harmonic transition-state theory on rev-vdW-DF2 predicts that the reaction Ru(EtCp)(dmpd)* → Ru(dmpd)* + (EtCp)* on Ru(0001) precovered with 0.6 (EtCp) per nm² (1.59 nm² cell, dmpd: 2,4-dimethylpentadienyl) (remark: this method missed its lab check on clean surfaces' barriers; DFT didn't follow the whole path; the saddle is mainly another motion than the bond's breaking; may be too fast, as any rise to the separated fragments isn't counted) has a log10(k1/s⁻¹), forward step, T = 200 °C of 2.5, a log10(k1/s⁻¹), forward step, T = 300 °C of 4.4 and a log10(k1/s⁻¹), forward step, T = 400 °C of 5.7.